Computed values

Formula & Symmetry & Functional & Result & expt. \\
\hline
rhombohedral ZnTiCTe & R3m, No. 160 & SevenNet-l3i5 (machine-learned potential) & elastic tensor component C44 11.31 GPa & - \\
CdGa2GeN4 & I-4 & SevenNet-l3i5 (machine-learned potential) & elastic tensor component C44 108.4 GPa & - \\
trigonal TiCo2Cu & P3m1, No. 156 & MACE-MPA-0 (machine-learned potential) & elastic tensor component C44 52.49 GPa; VRH Poisson's ratio 0.324; polycrystalline longitudinal elastic wave velocity vl 5.327 km s⁻¹; vt (polycrystal) 2.721 km s⁻¹; Debye temperature derived from elastic moduli 388.0 K & - \\
PdZnPb2O6 & R3 & DFT (PBEsol) & elastic tensor component C44 25.75 GPa; VRH Poisson's ratio 0.354; polycrystalline longitudinal elastic wave velocity vl 4.206 km s⁻¹; vt (polycrystal) 1.999 km s⁻¹; Debye temperature derived from elastic moduli 287.7 K & - \\
rhombohedral Sn2Si2CGe3 & R3m, No. 160 & PET-MAD-S 1.6 (machine-learned potential) & elastic tensor component C44 35.40 GPa & - \\
MgCd4O5 & R3m & SevenNet-l3i5+D3(BJ) (machine-learned potential) & elastic tensor component C44 14.62 GPa; VRH Poisson's ratio 0.415; polycrystalline longitudinal elastic wave velocity vl 4.727 km s⁻¹; vt (polycrystal) 1.804 km s⁻¹; Debye temperature derived from elastic moduli 242.7 K & - \\
cubic lithium lead iodide & Pm-3m, No. 221 & DFT-LDA & elastic tensor component C44 1.82 GPa; VRH Poisson's ratio 0.351 & - \\
rock-salt lanthanum monoselenide & - & DFT (PBE) & elastic tensor component C44 16.09 GPa; VRH Poisson's ratio 0.302; polycrystalline longitudinal elastic wave velocity vl 4.184 km s⁻¹; vt (polycrystal) 2.230 km s⁻¹; Debye temperature derived from elastic moduli 242.9 K & Debye temperature 231 K (NaCl type, calorimetric, from specific heat at helium temperatures) \\
trigonal Ca4AlGa3Si4H4 & P3m1, No. 156 & MACE-MPA-0 (machine-learned potential) & elastic tensor component C44 42.46 GPa; VRH Poisson's ratio 0.234; polycrystalline longitudinal elastic wave velocity vl 5.947 km s⁻¹; vt (polycrystal) 3.503 km s⁻¹; Debye temperature derived from elastic moduli 449.7 K & - \\
trigonal YGa5N6 & P-3m1, No. 164 & PET-OMAD-S (machine-learned potential) & elastic tensor component C44 94.60 GPa; VRH Poisson's ratio 0.264; polycrystalline longitudinal elastic wave velocity vl 6.993 km s⁻¹; vt (polycrystal) 3.960 km s⁻¹; Debye temperature derived from elastic moduli 603.8 K & - \\
wurtzite indium phosphide & - & PET-OMAD-S (machine-learned potential) & elastic tensor component C44 26.20 GPa & - \\
rhombohedral SrMgS2 & R-3m, No. 166 & MACE-MPA-0 (machine-learned potential) & elastic tensor component C44 36.47 GPa; VRH Poisson's ratio 0.261; polycrystalline longitudinal elastic wave velocity vl 5.584 km s⁻¹; vt (polycrystal) 3.176 km s⁻¹; Debye temperature derived from elastic moduli 372.1 K & - \\